Computed values

| compound | space group | system | method | Ca RMS thermal displacement per Cartesian direction at 298 K from PBEsol [Å] |
|---|---|---|---|---|
| CaPr₂YZn₂ | #123 | element: Ca | PBEsol, harmonic | 0.130 |